Calculated properties

With r2SCAN+D3(BJ), we obtain for a sheet of SnGeSb4Te8 in Pm (1 layer) (remark: doubtful) an ionization potential (IP) of 5.31 eV.
With HSE06, we obtain for a sheet of GeBiGaTe4 in C2/m (1 layer) a theoretical band gap of 0.00 eV.
With HSE06, we obtain for a (311)-oriented surface of L12 ScRh3 (slab thickness = 3.5 Å) an E_vac − E_F of 3.89 eV.
Calculations on a substitutional gold impurity at the nickel site (next to 4 C) in C2 Cl1 Cs1 N2 Ni1 in I4/mmm, No. 139 (1 in every 4 substituted) with DD-r2SCANH yield a maximum local spin moment of 1.737 μB.
Calculations on a substitutional aluminum impurity at the zinc site in Cu1 Nb2 Zn3 in P63/mmc, No. 194 (1 in every 18 substituted) with r²SCAN yield a length of lattice vector a of 5.034 angstrom, a unit cell dimension c of 7.908 angstrom, an average distance from the impurity site to the 12 nearest atoms of 2.703 angstrom and a change in average atomic volume of 0.178 %.
With optB88-vdW, we obtain for B4 Nb1 Ti2 in Immm, No. 71 a D(E) averaged from about 0.4 eV below to about 0.4 eV above E_F of 0.334 states/eV per atom.
Calculations on a 2D form of Hf2 S6 V1 in R-3, No. 148 (layer count 2) with r2SCAN+D3(BJ) yield an E_vac − E_F of 6.31 eV.
Calculations on a substitutional tungsten impurity at the molybdenum site (next to 12 Al) in Al8 Mo2 Ti1 in Cm, No. 8 (1 in every 10 substituted) with r2SCAN+rVV10 yield a D(E) averaged from about 0.4 eV below to about 0.4 eV above E_F of 0.405 states/eV per atom.